Calculated properties

When I4/mmm Ca4As2O(001) on Fd-3m Si(111) is calculated with r²SCAN+rVV10 with HSE06 band edges, the valence-band offset (Ca4As2O minus Si) is -0.807 eV and the conduction-band offset (Ca4As2O minus Si) is -0.0634 eV. We ran r²SCAN+rVV10 on Ru (0001) on a Li2O (111) substrate and found that its equilibrium interfacial distance d0 is 2.66 angstrom. When the cubic GaP (110)/rhombohedral RbDyO2 (10-14) interface is calculated with r²SCAN+rVV10, the W_sep is 0.674 J m-2, the shortest distance across the interface is 1.92 angstrom and the interfacial dipole energy is 3.17 eV. We ran r²SCAN+rVV10 on Pm-3m ScPt3(110) on Fm-3m Co2FeAl(110) and found that its W_sep is 4.66 J m-2, its shortest distance across the interface is 2.48 angstrom and its contact potential difference Φ(ScPt3) − Φ(Co2FeAl) is -0.0277 eV. When an InOCl/PtO2 heterobilayer is calculated with r²SCAN+rVV10 with HSE06 band edges (remark: this method failed a lab check: barrier for holes), the valence-band offset (PtO2 minus InOCl) is 0.470 eV. When the cubic TaN (100)/cubic Na2Se (111) interface, lattice match 2 is calculated with r²SCAN+rVV10, the shortest distance across the interface is 2.39 angstrom and the interfacial dipole energy is 1.06 eV. When Ba2CaP2 in #63 is calculated with HSE06 hybrid DFT, the computed energy band gap is 1.36 eV. We ran r²SCAN+rVV10 on Pnma PtGe(001) on Pnma Ir2Si(001) and found that its W_sep is 3.04 J m-2, its shortest distance across the interface is 2.44 angstrom and its contact potential difference Φ(PtGe) − Φ(Ir2Si) is -0.332 eV.